With r²SCAN on HSE06 geometries, we obtain for sulfur at the nitrogen position complexed with zirconium at the aluminum position (S_N–Zr_Al) in AlN (charge 0, spin 1, about C3v symmetry, nucleus: S with 3 Al at 2.19 Å and 1 Zr at 2.43 Å, part of the defect, 2.43 Å from the atom with the most spin) a ³³S quadrupolar coupling constant CQ of 3.54 MHz and a Voronoi spin population of the atom of 0.144 electrons.

With DFT-HSE06, we obtain for In on Si's site next to S on Si's site in diamond cubic Si in Fd-3m (charge 0, spin 1/2, about C3v symmetry, nucleus: S with 3 Si at 2.38 to 2.39 Å and 1 In at 2.69 Å, part of the defect, 2.38 Å from the atom with the most spin) (remark: probably depends on the cell's size) a ³³S quadrupolar coupling constant CQ of 16.0 MHz, a quadrupolar asymmetry parameter ηQ of 0.00, a Voronoi spin population of the atom of 0.044 electrons, a s-orbital spin population in the atom's PAW sphere of 0.044 electrons, a site-projected net spin of p character (PAW sphere) of -0.012 electrons and a d-orbital spin population in the atom's PAW sphere of 0.003 electrons.